Simulation summary

Q: What does PET-MAD-S 1.6 (machine-learned potential) give for monoclinic Ag2ZnSiSTe3 in No. 8?
A: The bulk modulus is 48 GPa.

Task: estimate the PBEsol result for tetragonal Li4Hf2ZnIn5 in No. 139.
Answer: bulk modulus 57 GPa